Computed values

Ba₂UMg₂As₄ (barium uranium magnesium arsenide) (C2/m, no. 12) | r²SCAN+rVV10 | Mg NQCC (absolute value): 3.53 MHz | frequency of the uppermost Mg NQR line: 1.04 MHz